Calculations on CsAcSeTe (R3m, #160) (uniaxially strained by -0.8% along [0001]) with PET-OMat-S (machine-learned potential) (remark: without LO-TO splitting) yield a highest Γ-point phonon frequency of 124 1/cm. With GFN1-xTB (tight binding), we obtain for AgCl3 (R-3m, #166) (remark: without LO-TO splitting) a highest Γ-point phonon frequency of 329 1/cm.